First-principles data

With r2SCAN and r2SCAN+rVV10, we obtain for NdKSiS4 in P21 (remark: signs depend on the cell's orientation) a purely electronic Pockels coefficient r22 of -0.53 pm/V, a purely electronic Pockels coefficient r32 of 0.42 pm/V, a purely electronic Pockels coefficient r12 of 0.30 pm/V, a purely electronic Pockels coefficient r52 of -0.10 pm/V, a purely electronic Pockels coefficient r43 of 0.35 pm/V and a purely electronic Pockels coefficient r61 of 0.32 pm/V.

With r2SCAN and r2SCAN+rVV10, we obtain for Sr2MgBi2 in Cmc21 (remark: signs depend on the cell's orientation) a r23^ion of 1.15 pm/V, a r42^ion of 0.29 pm/V, a r33^ion of -0.39 pm/V, a r13^ion of 0.87 pm/V and a r51^ion of 0.02 pm/V.

Calculations on Pd4TiZr2As4 in Pm with HSE06 + SOC yield a Seebeck coefficient at zero doping and 300 K with 1/τ(E) ∝ DOS(E) of 7 μV K⁻¹, a Seebeck coefficient at zero doping and 600 K with 1/τ(E) ∝ DOS(E) of 9 μV K⁻¹ and a Seebeck coefficient at zero doping and 900 K with 1/τ(E) ∝ DOS(E) of 11 μV K⁻¹.

Calculations on BiYTe3 in R3m (evaluated at temperature T = 600 K) with r2SCAN+rVV10 yield a median velocity of phonons carrying heat along the worst-conducting direction of 1.0 km/s and a median heat-carrier lifetime in the least thermally conductive direction of 35 ps.

Calculations on BiAsSe in Pnma (evaluated at temperature T = 300 K) with r2SCAN+rVV10 yield a third- to second-order force ratio F3/F2 in percent at classical thermal displacements of 18, a percentage of the inverse lifetime of heat-carrying phonons due to four-phonon collisions of 12 and a percentage of lattice thermal conductivity from wave-like tunnelling of 3.

With r2SCAN+rVV10, we obtain for CaSb4Te7 in P-3m1 (evaluated at temperature T = 300 K) a third- to second-order force ratio F3/F2 in percent at classical thermal displacements of 21, a percentage of the inverse lifetime of heat-carrying phonons due to four-phonon collisions of 9 and a percentage of lattice thermal conductivity from wave-like tunnelling of 12.

Calculations on BiLa6O12 in R-3 with r2SCAN meta-GGA (remark: In frozen waves, with the same functional and other k-points, the mode nearest to the one at 80 cm⁻¹ lies at 90, so that frequency is doubtful) yield a pressure dependence ∂νi/∂P of the highest-frequency vibration of 7.2 cm-1/GPa, a mode gamma of the highest-energy phonon of 1.63, a smallest Gruneisen parameter of phonon modes at 50 cm-1 and above of 0.6 and a bulk modulus (K) of 128 GPa.

With r2SCAN meta-GGA, we obtain for SnHfMg2O6 in R3 a wavenumber of the most intense infrared band of 422 cm-1, a maximum IR mode intensity of 1950 km/mol, an infrared intensity sum of 8102 km/mol and a highest LO frequency of the IR-active modes of 741 cm-1.

With r2SCAN+U, we obtain for columbite cobalt niobate (evaluated at temperature T = 300 K) an ω at 50% κph accumulation (100 nm grains) of 85 cm-1 and an ω at 90% κph accumulation (100 nm grains) of 236 cm-1.

Calculations on CrFe3Zn2O8 in R-3m with r2SCAN+U (remark: without LO-TO splitting) yield an ω_max(Γ) of 670 cm-1.

With r2SCAN + SOC, we obtain for hole transport in SnHgAg2Te3S in Cm (remark: The undoped crystal's own electrons and holes change the coefficient by 10 μV/K or more up to 10¹⁸ per cm³ at 300 K, up to 10¹⁹ at 600 K and up to 10²⁰ at 900 K, and the second set's often at heavier doping and lower temperature too. Those values, of which some even have their sign reversed, hang on the gap, and on giving electrons and holes the same relaxation time. r2SCAN usually makes a gap too narrow. HSE06 gives these bands a gap of 0.43 eV) a thermoelectric power at 600 K and a carrier density of 1e+18 cm⁻³ of -87 μV K⁻¹, a thermoelectric power at 600 K and a carrier density of 1e+19 cm⁻³ of 175 μV K⁻¹, a thermoelectric power at 600 K and a carrier density of 1e+20 cm⁻³ of 209 μV K⁻¹ and a thermoelectric power at 600 K and a carrier density of 1e+21 cm⁻³ of 103 μV K⁻¹.

With r2SCAN+U, we obtain for VSF3 in P21/c (evaluated at temperature T = 300 K) a frequency below which phonons contribute 50% of κL of 46 cm-1 and a frequency below which phonons contribute 90% of κL of 172 cm-1.

Calculations on Li6UO6 in R-3m with r2SCAN meta-GGA yield an rms displacement of Li along c at 298 K of 0.098 Å, a u_rms,⊥c(Li, 298 K) of 0.118 Å, an rms displacement of U along c at 298 K of 0.064 Å, a u_rms,⊥c(U, 298 K) of 0.064 Å, an rms displacement of O along c at 298 K of 0.085 Å and a u_rms,⊥c(O, 298 K) of 0.091 Å.

Calculations on Pd2LaSi2 in I4/mmm with r2SCAN meta-GGA yield an ω_max of 369 cm-1, an average phonon frequency ⟨ω⟩ of 174 cm-1, a Debye temperature from the mean phonon frequency of 333 K, a maximum phonon gap width Δω_max of 80 cm-1, a zero-point energy of 32.3 meV atom⁻¹ and a cv at 298 K of 0.285 kJ/(kg K).

With HSE06 + SOC, we obtain for CB electrons in BiOSe in I4/mmm a peak thermoelectric power factor per relaxation time at 300 K of 11 ×10¹⁰ W/(m K² s), a peak thermoelectric power factor per relaxation time at 600 K of 33 ×10¹⁰ W/(m K² s) and a peak thermoelectric power factor per relaxation time at 900 K of 57 ×10¹⁰ W/(m K² s).

With r2SCAN meta-GGA, we obtain for Cr3Ca3N5 in P-1 (evaluated at temperature T = 300 K) an ω at 50% κph accumulation (100 nm grains) of 67 cm-1 and an ω at 90% κph accumulation (100 nm grains) of 214 cm-1.

With r2SCAN meta-GGA, we obtain for InSc6S4 in Cmcm a resistivity temperature coefficient α at 300 K of 0.37 % per K, a volume resistivity at 77 K of 14 μΩ-cm, a 8 nm wire resistivity at 300 K along the best of three axes of 91 μΩ-cm, a current-weighted MFP at 300 K of 3.6 nm, a transport relaxation time τtr (Drude model, 300 K) of 11 fs and an electronic contribution to the thermal conductivity at 300 K (Wiedemann–Franz law) of 7.6 W m⁻¹ K⁻¹.

With r2SCAN meta-GGA, we obtain for Heusler GaTaNi2 a frequency of the strongest Raman-active phonon of 143 cm-1.

With r2SCAN meta-GGA, we obtain for NaMg4As3O12 in I-42d a total (electronic + ionic) dielectric constant of 7.5.

Calculations on Al2Ca3As4 in C2/c (evaluated at temperature T = 600 K) with r2SCAN meta-GGA yield a frequency below which phonons contribute 50% of κL of 48 cm-1 and a frequency below which phonons contribute 90% of κL of 168 cm-1.

With PBEsol + SOC, we obtain for Sc2AsTe in R-3m a ρ (I ∥ a) at 300 K of 18 μΩ-cm and an electrical resistivity along the c axis at 300 K of 42 μΩ-cm.

Calculations on WSrN3 in P1 with HSE06 + SOC yield an electrical conductivity per relaxation time σ/τ of the undoped material at 900 K of 9.9e-05 ×10¹⁸ per Ω m s.

Calculations on CB electrons in C15b Laves phase SnCu4Mg with HSE06 + SOC yield a thermoelectric power at 300 K and a carrier density of 1e+18 cm⁻³ of 6 μV K⁻¹, a thermoelectric power at 300 K and a carrier density of 1e+19 cm⁻³ of 6 μV K⁻¹, a thermoelectric power at 300 K and a carrier density of 1e+20 cm⁻³ of 6 μV K⁻¹ and a thermoelectric power at 300 K and a carrier density of 1e+21 cm⁻³ of 3 μV K⁻¹.

Calculations on ordered Ba0.5Sr0.5Ga2O4 in Imm2 with r2SCAN meta-GGA yield a maximum Pockels coefficient r_max of 1.26 pm/V, a maximum n³r of 7.54 pm/V and a highest n³r normalized by the relative permittivity in the field direction of 0.68 pm/V.